DFT results

Formula, Space group, Case, Functional, Remark, Electron affinity [eV], experiment
ZrGe2O6, C2/c, "(110) surface, ending in GeO2 over O, from the bulk band edges", hybrid DFT (HSE06), -, 3.1, -
ErSF, "P4/nmm, no. 129", "(100) surface plane, terminated by ErSF over ErSF, from the bulk band edges", DFT (r2SCAN), 4f levels left out, 4.0, -
NaRbS, "P4/nmm, no. 129", "(001) surface plane, terminated by Rb over S, from the bulk band edges", hybrid DFT (HSE06), -, -0.1, -
LaP2, Cc, "(110) surface, ending in half a plane of P over P and LaP, from the bulk band edges", hybrid DFT (HSE06), -, 3.5, -
clathrate-I elemental silicon, -, "(110) surface plane, terminated by a half-occupied layer of Si over Si and 2 Si, from the bulk band edges", DFT (r2SCAN), -, 4.2, "Si (cubic, Fd-3m): electron affinity 4.05 eV"
orthorhombic YF3, Pnma, "(101) surface, ending in F over F, from the bulk band edges", hybrid DFT (HSE06), -, 0.6, -
BaPr2NiO5, Immm, "(011) surface, ending in half a plane of Ba over O, from the bulk band edges", hybrid DFT (HSE06), 4f levels left out, 0.2, -
potassium triniobate (KNb₃O₈), "Cmcm, no. 63", "(100) surface plane, terminated by KNb₃O₈ over KNb₃O₈, from the bulk band edges", hybrid DFT (HSE06), -, 3.5, -
Cs2RbCo(CN)6, P21/c, "(10-1) surface, ending in N (out of CN2) over CN (out of CN2) and N, from the bulk band edges", hybrid DFT (HSE06), -, 1.8, -
AlZn₂AgTe₄, "I4̄2m, no. 121", "(110) surface plane, terminated by Te over 2 Zn, from the bulk band edges", r2SCAN+rVV10, -, 3.8, -
SrBa₃S₄, "P4/mmm, no. 123", "(001) surface plane, terminated by BaS over SrS, from the bulk band edges", hybrid DFT (HSE06), -, 1.6, -
α-selenious anhydride, -, "(100) surface plane, terminated by O over SeO₂, from the bulk band edges", hybrid DFT (HSE06), -, 4.2, -
zinc diphosphide (ZnP₂), "Pna2₁, no. 33", "(110) surface plane, terminated by Zn over ZnP₂, from the bulk band edges", DFT (r2SCAN), -, 3.5, -
LiYSiO4, P21/c, "(001) surface, ending in O over O and Li, from the bulk band edges", DFT (r2SCAN), -, 2.0, -
Si₂BP, "I4̄2d, no. 122", "(001) surface plane, terminated by 2 Si over BP, from the bulk band edges", DFT (r2SCAN), -, 4.6, -
V₂MnAg₂BaO₈, "P3̄, no. 147", "(0001) surface plane, terminated by a half-occupied layer of Ba over O, from the bulk band edges", r2SCAN+U, -, 2.0, -
BiCu3S3, P212121, "(001) surface, ending in Cu over S, from the bulk band edges", hybrid DFT (HSE06), -, 4.1, -
Zr2SeS3, C2/m, "(201) surface, ending in S over S, Zr, S and Zr, from the bulk band edges", hybrid DFT (HSE06), -, 5.5, -
RbPbIO6, P6322, "(10-12) surface, ending in O over O and 2 O, from the bulk band edges", DFT (r2SCAN), -, 5.6, -
CaGa2As2, P63/mmc, "(0001) surface, ending in Ga over As, from the bulk band edges", DFT (r2SCAN), -, 3.8, -
AlMgAgF₆, "P3̄1c, no. 163", "(101̄2) surface plane, terminated by 3 F over F, from the bulk band edges", DFT (r2SCAN), -, 3.5, -
MgCa₄Te₅, "R3̄m, no. 166", "(0001) surface plane, terminated by a half-occupied layer of Mg over Te, from the bulk band edges", hybrid DFT (HSE06), -, 2.6, -
Al₄GaSb₅, "Imm2, no. 44", "(010) surface plane, terminated by AlSb over AlSb and GaSb, from the bulk band edges", r2SCAN+rVV10, -, 3.7, -
V₂Gd₅O₁₂, "C2, no. 5", "(100) surface plane, terminated by 2 Gd over 4 O, from the bulk band edges", hybrid DFT (HSE06), -, 1.2, -